First-principles data

r²SCAN run on GaHf4InN2 in Pmmn finished: calculated band gap = 0.00 eV
r²SCAN run on Cu3Ir in P6_3/mcm finished: shear modulus = 53 GPa, Young's modulus = 147 GPa
r²SCAN run on Al4BiTi6 in P4/nmm finished: density = 5.30 g/cm³, energy above competing phases = 15 meV/atom, cohesive energy = 4.45 eV/atom, states at Fermi level = 0.73 per eV per atom
r²SCAN run on AlGa2Ni3 in Cmmm finished: volume = 11.8 Å³ per atom
r2SCAN+rVV10 run on F2Nb5S8 in R3m finished: bulk modulus = 40 GPa
the study of doping limits (r2SCAN+rVV10, against HSE06's band edges) run on Bi2O3 in P4/nmm finished: n-type doping limit below the conduction-band bottom = -0.72 eV
r²SCAN run on IrMoO6 in P2_1/c finished: density = 6.27 g/cm³, energy above competing phases = 123 meV/atom, cohesive energy = 5.00 eV/atom, states at Fermi level = 0.15 per eV per atom
r²SCAN run on AuLa15O24 in P-1 finished: density = 6.09 g/cm³, energy above competing phases = 56 meV/atom, cohesive energy = 6.69 eV/atom
r2SCAN+rVV10 run on Ag8HfHg3Se8Sn3TcTe8(001) slab in C2 finished: surface energy = 0.33 J/m²
r²SCAN run on NaSrSiTe3 in C2/m finished: formation energy = -1.04 eV per atom
r²SCAN run on CrFe2(20-21) slab in P-3m1 finished: work function = 4.10 eV
HSE run on HfO20Ti3Tl8 in Pm finished: formation energy = -1.59 eV per atom
r²SCAN run on AuC2Nb2STa(0001) slab in R3m finished: adsorption energy of whole H2O in r2SCAN = -0.27 eV
r²SCAN run on Ba3Bi4O12 in Im-3m finished: density = 7.61 g/cm³, energy above competing phases = 22 meV/atom, cohesive energy = 4.31 eV/atom, states at Fermi level = 0.08 per eV per atom
r²SCAN run on RuTc2TiV2 in Cmmm finished: calculated band gap = 0.00 eV
r2SCAN+rVV10 run on TlY2Cl7 in P21/c, (001) surface finished: ionization energy = 7.66 eV
r2SCAN+rVV10 run on Br2ClLa in P2_1/m finished: density = 4.75 g/cm³, energy above competing phases = -1 meV/atom, cohesive energy = 4.62 eV/atom
r²SCAN run on Ac6I10Pd(001) slab in P-1 (remark: on (001), next to Ac) finished: barrier to splitting gaseous H2 in r2SCAN = 0.28 eV, barrier to splitting adsorbed H2 in r2SCAN = 0.33 eV, transition-state energy for splitting H2 in r2SCAN = 0.28 eV
r²SCAN run on Ru3Ta2Te in I4/mmm finished: formation energy = -0.32 eV per atom
r²SCAN run on CSi in P-3m1, neutral Si monovacancy (V_Si) finished: change of the net moment by a vacancy = 0.44 μB
r2SCAN+D4 run on LiAl2SbTe2 in I-4m2 finished: volume = 29.4 Å³ per atom
r²SCAN run on Al4B12Co26LaLiNi14 in R3m finished: magnetic moment = 0.68 μB per atom
r²SCAN run on O9Sr4Ta2(0001) slab in P-3c1 finished: surface energy = 0.61 J/m²
r²SCAN run on rock-salt OSr in Fm-3m finished: magnetic moment = 0.00 μB per atom